Calculated properties

[r2SCAN meta-GGA] Cd3Na14Sb4O20 (space group P-1, triclinic), element: Na: binding energy of the most easily removed Na atom = 1.78 eV, potential vs. Na metal for removing the least tightly bound Na atom = 1.78 V, decrease in cell volume on removing the least strongly bound Na atom = 13.0 Å³, change in net cell magnetisation due to a single neutral Na vacancy = 1 μ_B, Na deintercalation onset voltage = 1.78 V
[r2SCAN meta-GGA] ilmenite-type NaNbO3 (space group R-3), element: Na: binding energy of the most easily removed Na atom = 5.60 eV, potential vs. Na metal for removing the least tightly bound Na atom = 5.60 V, decrease in cell volume on removing the least strongly bound Na atom = -8.4 Å³, change in net cell magnetisation due to a single neutral Na vacancy = 1 μ_B, Na deintercalation onset voltage = 5.60 V